Computed values

compound & space group & system & theory & remark & energy of formation [eV] \\
\hline
AgAu$_5$Sb & P4/mmm & neutral V$_\text{Sb}$, 28-atom cell, from the pure elements & PET-OMat-S (machine-learned potential) & - & 0.87 \\
Cd$_4$SSe$_2$Te & Pma2 & neutral Te$_\text{Se}$ (site 1 of 2), 32-atom cell, from the pure elements & PET-OMAD-S (machine-learned potential) & - & 0.48 \\
Bi$_2$HfMgNi$_2$ & Fdd2 & neutral Hf$_\text{Bi}$, 24-atom cell, from the pure elements & hybrid DFT (HSE06) & doubtful: it includes the strain energy of another functional's geometry & 2.38 \\
Ga$_2$Mg$_4$N & I4$_1$/amd & neutral N$_\text{i}$, 28-atom cell, from the pure elements & DFT-PBEsol & - & -0.37 \\
Be$_{17}$Hf$_2$ & R$\bar{3}$m & neutral V$_\text{Be}$ (10-fold site), 38-atom cell, Be-rich & PET-MAD-S 1.6 (machine-learned potential) & - & 1.72 \\
Ba2NiCu & R3m & neutral Ba vacancy (site 2 of 2), 28-atom cell, from the pure elements & MS-PBEl & doubtful: it includes the strain energy of another functional's geometry & 1.69 \\
YTlSeTe & R3m & neutral Y vacancy, 28-atom cell, from the pure elements & hybrid DFT (HSE06) & doubtful: it includes the strain energy of another functional's geometry & 7.71 \\
CdMgSSe & Cm & neutral Cd$_\text{i}$, 36-atom cell, from the pure elements & MACE-MPA-0 (machine-learned potential) & - & 2.19 \\
Pt$_2$S$_4$Se$_2$Sn & P3m1 & neutral V$_\text{S}$ (site 2 of 4), 36-atom cell, from the pure elements & r2SCAN+D3(BJ) & - & 2.24 \\
Br$_2$ClCs$_4$H & P2/m & neutral V$_\text{H}$, 32-atom cell, from the pure elements & r2SCAN+D3(BJ)-ATM & - & 0.72 \\
MoNbS$_8$W$_2$ & Pmm2 & neutral V$_\text{W}$ (site 1 of 2), 24-atom cell, from the pure elements & optB88-vdW & doubtful: it includes the strain energy of another functional's geometry & 6.06 \\
AlGa$_6$Sn & P4/mmm & neutral V$_\text{Ga}$ (next to 4 Al and 8 Ga), 32-atom cell, from the pure elements & DFT (LDA) & doubtful & 0.05 \\
KCdBiCl6 & P312 & neutral F interstitial, 27-atom cell, from the pure elements & r2SCAN+D3(BJ) & - & -0.93 \\
AlInSb$_2$ & R3m & neutral V$_\text{In}$ (site 2 of 2), 32-atom cell, from the pure elements & DFT-PBEsol & doubtful & 1.89 \\
AuCuIn$_2$Sn$_4$ & P3m1 & neutral In$_\text{Sn}$ (next to 3 Cu), 32-atom cell, from the pure elements & DFT (r2SCAN) & - & -0.19 \\
In7GaP4As4 & Pmm2 & neutral In-on-P antisite (next to 1 Ga and 3 In), 32-atom cell, from the pure elements & DFT (r2SCAN) & doubtful & 2.34 \\
CaLaRuY$_2$ & P4/mmm & neutral V$_\text{Y}$ (site 1 of 2), 30-atom cell, from the pure elements & PET-OMAD-S (machine-learned potential) & - & 1.56 \\
ThPtAl & P31m & neutral Pt vacancy (9-fold site), 54-atom cell, from the pure elements & MS-PBEl & doubtful: it includes the strain energy of another functional's geometry & 3.53 \\
GeIrMgRu & F$\bar{4}$3m & neutral Ir$_\text{Ru}$, 32-atom cell, from the pure elements & DFT-PBEsol & - & -0.40 \\
Sc$_4$Y & I4/mmm & neutral V$_\text{Y}$, 25-atom cell, Y-rich & vdW-DF3-opt1 & doubtful: it includes the strain energy of another functional's geometry & 1.81 \\
Al2B2P3Sb & R3m & neutral Sb-on-P antisite (site 3 of 3), 32-atom cell, from the pure elements & PBEsol+D3(BJ) & doubtful: it includes the strain energy of another functional's geometry & 0.24 \\
AlLa$_2$Ni$_4$P$_3$ & P$\bar{4}$m2 & neutral V$_\text{P}$ (4-fold site), 30-atom cell, from the pure elements & DFT (r2SCAN) & - & 3.51 \\
B$_2$Na$_2$Se$_7$ & P$\bar{1}$ & neutral O$_\text{i}$, 44-atom cell, from the pure elements & vdW-DF2 & doubtful: it includes the strain energy of another functional's geometry & -1.56 \\
GaI$_4$K$_2$Na & P2/m & neutral V$_\text{I}$ (next to 2 Ga, 3 K and 1 Na), 32-atom cell, from the pure elements & DFT (r2SCAN) & - & 3.31 \\
CrF$_6$Mg & P312 & neutral F$_\text{i}$, 24-atom cell, from the pure elements & r2SCAN+rVV10 & doubtful: it includes the strain energy of another functional's geometry & 1.47 \\
MoNi$_3$Pt$_4$ & C2/m & neutral V$_\text{Ni}$ (next to 4 Mo and 8 Pt), 32-atom cell, from the pure elements & DFT (r2SCAN) & - & 1.20 \\
ScAlCl6 & R3 & neutral chlorine vacancy defect (VCl) (site 2 of 2), 32 atoms per supercell, pure elements as reference & r2SCAN+D3(BJ) & - & 4.36 \\
Cu$_2$O$_8$Ti$_3$ & C2/m & neutral V$_\text{Ti}$ (site 1 of 2), 26-atom cell, from the pure elements & GAM & not the ground state; doubtful: it includes the strain energy of another functional's geometry & 10.47 \\
Na2NiVF7 & Imma & neutral Na vacancy (site 1 of 2), 44-atom cell, from the pure elements & DFT (r2SCAN) & not the ground state & 3.55 \\
Al$_5$NbNi$_4$ & P4/mmm & neutral V$_\text{Nb}$, 40-atom cell, from the pure elements & MACE-MPA-0 (machine-learned potential) & - & 1.93 \\
Ga$_3$La$_2$Rh$_4$Zn & P$\bar{4}$m2 & neutral V$_\text{Rh}$ (site 2 of 3), 30-atom cell, from the pure elements & rev-vdW-DF2 & doubtful: it includes the strain energy of another functional's geometry & 1.64 \\
InS$_4$Sc$_8$ & I4/m & neutral Sc$_\text{i}$, 26-atom cell, from the pure elements & OFR2 & doubtful: it includes the strain energy of another functional's geometry & 2.84 \\